DFT results

At the HSE06 level, rhombohedral AlCuSeTe in R3m, rhombohedral shows a theoretical energy band gap of 0.00 eV.

At the HSEsol level, orthorhombic Pd₂PtCo in Pmmm, orthorhombic shows a net magnetic moment μ of 0.80 μ_B/atom.